DFT results

## KNa(BF4)2 (#148)
HSE06 results
formation energy: -3.13 eV atom⁻¹